Simulation summary

HSE run on 2H-tungsten(IV) telluride (space group P63/mmc) finished: calculated widest gap near the Fermi level = 1.242 eV, calculated gap between filled and empty levels = 1.242 eV; vs measured: WTe2 (1T', 6-layer polytype): band gap 0.06 eV (quantum spin Hall monolayer on bilayer graphene/6H-SiC, scanning tunneling spectroscopy)
r²SCAN run on ordered Ga0.625Al0.375P0.625As0.375 (space group Pm), Se_P (site 5 of 5), 1 out of 10 finished: substitution energy = 0.51 eV
GGA-PBEsol run on Cs2K2CdAs2 (space group R-3m) finished: formation energy = -0.40 eV/atom
r²SCAN run on Lu2Ge2O7 (lutetium digermanate) (space group C2/m) finished: calculated band gap = 4.43 eV
r²SCAN run on Zr3CuAl3Ge2 (space group P-62m), V_Ge×, 27-site supercell finished: mean outward shift of the defect site's first shell of neighbours = -0.057 Å, largest shift of a host atom = 0.096 Å
HSE run on CaZrTi2O7 (space group C2), N_O (site 3 of 4), 1 out of 21 finished: lattice constant a = 6.732 Å, lattice constant b = 9.124 Å, lattice constant c = 5.155 Å, mean distance from the doped site to its 2 nearest neighbours = 2.045 Å, change in volume per atom = 0.877 %
r²SCAN run on InAu3Sn (space group Pmmn), (100) surface, 7.4 Å film finished: surface energy = 0.64 J/m2
r²SCAN run on V3Mn2Co (space group P4/mmm) (remark: doubtful) finished: lattice constant a = 2.942 Å, lattice constant c = 8.692 Å